Simulation summary

* cesium lead fluoride Cs2PbF4 (space group Aea2): r2SCAN minimum principal piezoelectric strain coefficient for a field along the polar axis -23.3 pC/N, maximum shear piezoelectric coefficient 49.4 pC/N, max. thickness-shear k² 13.5 %
* strontium zinc oxide SrZn2O3 (space group Cmc2_1): PBEsol minimum principal piezoelectric strain coefficient for a field along the polar axis -13.3 pC/N, max. thickness-shear k² 19.9 %, maximum e31,f 1.53 C/m2, max. harvester FoM e31,f²/ε 19.4 GPa
* strontium tungsten oxide Sr2WO5 (space group Pna2_1): r2SCAN minimum principal piezoelectric strain coefficient for a field along the polar axis -31.1 pC/N, max. thickness-shear k² 11.2 %, maximum e31,f 2.96 C/m2, max. harvester FoM e31,f²/ε 15.4 GPa
* zirconium titanium oxide ZrTiO4 (space group Pca2_1): LDA minimum principal piezoelectric strain coefficient for a field along the polar axis -1.7 pC/N, max. thickness-shear k² 1.3 %, maximum e31,f 0.92 C/m2, max. harvester FoM e31,f²/ε 2.1 GPa
* cesium niobium molybdenum oxide CsNbMoO6 (space group P4_1): r2SCAN minimum principal piezoelectric strain coefficient for a field along the polar axis -3.2 pC/N, max. thickness-shear k² 5.2 %, maximum e31,f 0.88 C/m2, max. harvester FoM e31,f²/ε 2.0 GPa
* BaGaO4B (space group P3): PBEsol minimum principal piezoelectric strain coefficient for a field along the polar axis -11.2 pC/N, max. thickness-shear k² 33.2 %, maximum e31,f 1.53 C/m2, max. harvester FoM e31,f²/ε 14.2 GPa
* Zn(OH)F (space group Pmn21): r2SCAN minimum principal piezoelectric strain coefficient for a field along the polar axis -6.9 pC/N, max. thickness-shear k² 8.5 %, maximum e31,f 0.84 C/m2, max. harvester FoM e31,f²/ε 7.8 GPa
* Na2GeS3 (space group Cmc2_1): PBEsol minimum principal piezoelectric strain coefficient for a field along the polar axis -4.8 pC/N, max. thickness-shear k² 3.7 %, maximum e31,f 0.24 C/m2, max. harvester FoM e31,f²/ε 0.7 GPa
* CdLi2OCl2 (space group Cmc2_1): r2SCAN minimum principal piezoelectric strain coefficient for a field along the polar axis -15.4 pC/N, max. thickness-shear k² 17.5 %, maximum e31,f 0.72 C/m2, max. harvester FoM e31,f²/ε 7.9 GPa
* CuAc3GeO7 (space group P6_3): r2SCAN minimum principal piezoelectric strain coefficient for a field along the polar axis -1.5 pC/N, max. thickness-shear k² 0.4 %, maximum e31,f 0.28 C/m2, max. harvester FoM e31,f²/ε 0.4 GPa
* lithium tantalum oxide LiTaO2 (space group R3m): PBEsol minimum principal piezoelectric strain coefficient for a field along the polar axis -0.4 pC/N, max. thickness-shear k² 13.8 %, maximum e31,f 1.36 C/m2, max. harvester FoM e31,f²/ε 12.4 GPa
* aluminum oxide Al2O3 (space group Pna2_1): r2SCAN minimum principal piezoelectric strain coefficient for a field along the polar axis -2.0 pC/N, max. thickness-shear k² 1.9 %, maximum e31,f 0.68 C/m2, max. harvester FoM e31,f²/ε 4.5 GPa